DFT results

* Ba₄Bi₂O₁₂ScTa (P2/m): r²SCAN net magnetic moment μ 0.00 μB per atom
* B₆BaF₂O₂₄Si₃Y₆ (P3m1): r²SCAN net magnetic moment μ 0.00 μB per atom
* ordered In₀.₅Al₀.₅As (R3m): r2SCAN+rVV10 net magnetic moment μ 0.00 μB per atom
* HgAs2 (P43212): r²SCAN net magnetic moment μ 0.00 μB per atom
* rhombohedral As₂Te₃: rev-vdW-DF2 net magnetic moment μ 0.00 μB per atom
* silver zinc platinum oxide (Ag₂ZnPtO₄) (P2/m): HSE06 net magnetic moment μ 0.00 μB per atom
* WO3 (P21/c): HSEsol net magnetic moment μ 0.00 μB per atom
* Cd6Sn5As12 (I-43m): r2SCAN+rVV10 net magnetic moment μ 0.00 μB per atom
* zinc titanium oxide (ZnTi₃O₇) (Cc): HSE06 net magnetic moment μ 0.00 μB per atom
* Sc3ZrSe4 (Pm-3m): r²SCAN net magnetic moment μ 0.00 μB per atom
* GaO₃Si (P3̄1m): r²SCAN net magnetic moment μ 0.00 μB per atom
* TiReC2 (P63/mmc): PBEsol net magnetic moment μ 0.00 μB per atom